Li$_2$EuGeS$_4$ (100) surface (space group I$\bar{4}$2m, #121), 13.0 Å film / PET-OMat-S (machine-learned potential) / γ$_{surf}$: 0.4 J/m^2